1. wurtzite AlN [P63mc], Ca on Al's site next to a vacancy of Al, net spin 1 μB at charge +1 and 0 μB at charge 0: HSE06 hybrid DFT (remark: the same atoms are lower as another defect; the carrier moves to other atoms on the way, and a lower barrier may exist; such barriers missed their lab check, and real ones can be far lower) E$_{b}$,p (classical, CC diagram, q = 0 before capture) 0.43 eV, Marcus hole-capture barrier, q = 0 0.14 eV
2. magnesium and tungsten co-doped HfO$_{2}$, antipolar orthorhombic phase (Pbca), at 3.12% and 3.12% of cation sites, respectively, stress-free, one quasi-random Hf30MgWO64 cell: r2SCAN+rVV10 average Bader charge of Mg 1.78 e, average Bader charge of Hf 2.73 e, average Bader charge of W 3.14 e, average Bader charge of O -1.36 e